First-principles data

* bixbyite (Ia-3) Y2O3 with a hydroxylated (111) face carrying bridging OH at an areal density of 3.1 nm⁻², surface Y atom (bonded to 6 O, and to S of the adsorbate; 1.5 Å below the adsorbate-free surface's top heavy atom) beside reacted EtSH (split into C2H5S (on Y) and H (on O)), θ = 0.52 nm⁻²: r2SCAN+rVV10 (remark: other products may be lower) shortest Y–O bond length 2.16 Å, longest Y–O bond length 2.77 Å, Y–S bond length to the adsorbate 2.92 Å